| formula | space group | case | theory | result |
|---|---|---|---|---|
| rhombohedral Hf1 In3 Pd4 | R-3m, No. 166 | - | WC | DOS near EF (about ±0.2 eV) 0.480 states/eV per atom |
| tetragonal Cu3 Mg4 Pt1 | P4/mmm, No. 123 | - | HSE06 | DOS near EF (about ±0.2 eV) 0.249 states/eV per atom |
| trigonal As2 Ga3 Sb1 | P-3m1, No. 164 | - | SCAN | DOS near EF (about ±0.2 eV) 0.399 states/eV per atom |
| orthorhombic Cr5 Mn1 | Cmmm, No. 65 | at the lattice parameters of MoCr5 | revTPSS | DOS near EF (about ±0.2 eV) 1.094 states/eV per atom |
| cubic Co1 In4 | Im-3m, No. 229 | - | PBEsol+SOC | DOS near EF (about ±0.2 eV) 0.805 states/eV per atom; largest on-site spin moment 0.784 μ_B; maximum absolute m_orb over all atomic sites 0.081 μ_B |
| trigonal Al1 Ni1 Ru1 | P3m1, No. 156 | - | MS-B86bl | DOS near EF (about ±0.2 eV) 0.907 states/eV per atom; spin polarisation in the vicinity of the Fermi level -27.02 %; largest on-site spin moment 0.598 μ_B |
| monoclinic Au1 Na1 Te2 | C2/m, No. 12 | - | optPBE-vdW | DOS near EF (about ±0.2 eV) 0.189 states/eV per atom; average Fermi velocity 7.963 10⁵ m/s |
| anti-CdI2-type Ta2C | - | - | PBEsol | DOS near EF (about ±0.2 eV) 0.236 states/eV per atom; average Fermi velocity 4.480 10⁵ m/s; G_Hill 149.2 GPa; VRH-averaged elastic modulus E 378.6 GPa; elastic constant C11 495.9 GPa; elastic constant C12 169.4 GPa |